Computed values

* tetragonal rubidium potassium copper fluoride RbK2Cu2F7 [I4/mmm, tetragonal]: r2SCAN+U Bader volume averaged over Rb sites 21.2 Å³, Bader volume averaged over K sites 19.2 Å³, Bader volume averaged over Cu sites 8.6 Å³, Bader volume averaged over F sites 14.0 Å³
* trigonal sodium thallium gold telluride NaTlAu2Te2 [P-3m1, trigonal]: r2SCAN+rVV10 Bader volume averaged over Na sites 9.8 Å³, Bader volume averaged over Tl sites 29.5 Å³, Bader volume averaged over Au sites 28.9 Å³, Bader volume averaged over Te sites 33.9 Å³
* triclinic Bi6CdS8I4 [P-1, triclinic]: r2SCAN+rVV10 Bader volume averaged over Bi sites 24.1 Å³, Bader volume averaged over Cd sites 17.4 Å³, Bader volume averaged over S sites 29.0 Å³, Bader volume averaged over I sites 46.4 Å³
* MgSiF6 [P-31c]: r²SCAN Bader volume averaged over Mg sites 4.6 Å³, Bader volume averaged over Si sites 2.3 Å³, Bader volume averaged over F sites 13.0 Å³
* tetragonal intermetallic La3Y4 [I4/mmm, tetragonal]: r²SCAN Bader volume averaged over La sites 37.3 Å³, Bader volume averaged over Y sites 33.6 Å³
* orthorhombic thulium manganese germanide TmMnGe [Pnma, orthorhombic]: r²SCAN Bader volume averaged over Tm sites 16.2 Å³, Bader volume averaged over Mn sites 16.1 Å³, Bader volume averaged over Ge sites 25.2 Å³
* orthorhombic intermetallic Ti4Mo3Cu [Pmmm, orthorhombic]: r²SCAN Bader volume averaged over Ti sites 10.6 Å³, Bader volume averaged over Mo sites 20.9 Å³, Bader volume averaged over Cu sites 17.8 Å³
* monoclinic Cs2TcCl2F4 [C2/m, monoclinic]: r2SCAN+rVV10 Bader volume averaged over Cs sites 35.2 Å³, Bader volume averaged over Tc sites 10.9 Å³, Bader volume averaged over Cl sites 28.7 Å³, Bader volume averaged over F sites 15.9 Å³
* tetragonal intermetallic MnNiPtZn [I-4m2, tetragonal]: r²SCAN Bader volume averaged over Mn sites 10.3 Å³, Bader volume averaged over Ni sites 12.2 Å³, Bader volume averaged over Pt sites 19.4 Å³, Bader volume averaged over Zn sites 11.0 Å³
* tetragonal intermetallic Ca2PdAg [P4/mmm, tetragonal]: r²SCAN Bader volume averaged over Ca sites 14.3 Å³, Bader volume averaged over Pd sites 31.6 Å³, Bader volume averaged over Ag sites 32.8 Å³
* rhombohedral intermetallic Mg8Ag6Zn [R-3, rhombohedral]: r²SCAN Bader volume averaged over Mg sites 8.2 Å³, Bader volume averaged over Ag sites 37.0 Å³, Bader volume averaged over Zn sites 17.6 Å³
* Ag2TeS3 [Cc]: r²SCAN Bader volume averaged over Ag sites 21.5 Å³, Bader volume averaged over Te sites 23.5 Å³, Bader volume averaged over S sites 25.1 Å³